At the rSCAN level, the magnesium ruthenium hydride Mg2RuH6 (Fm-3m) (uniaxial [111] strain of +2%) shows a calculated E_gap of 3.46 eV.

According to MACE-MPA-0 (machine-learned potential), MnFe3Ni8 (Fmmm) has a Hill-averaged shear modulus GH of 96.51 GPa, a Hill-averaged Young's modulus of 246.8 GPa, a Hill-averaged Poisson ratio of 0.279, an isotropic aggregate VP of 6.089 km/s, a transverse acoustic velocity vT in polycrystalline form of 3.374 km/s and a Debye temperature derived from elastic moduli of 498.7 K.

According to hybrid DFT (HSE06), intermetallic ScPtAg2 (P4/mmm) has an E_f of -0.50 eV per atom.

At the OFR2 level, C8H10 (P2_1/c) (pressure: 3 GPa) shows an average electron effective mass of 1.82 m_0.